crystal	space group	functional	computed Eg [eV]	expt.
ZnSe (zinc selenide)	P6_3mc, No. 186	GW (G0W0 from PBE)	2.23	ZnSe (F-43m): band gap 2.7 eV (p-type)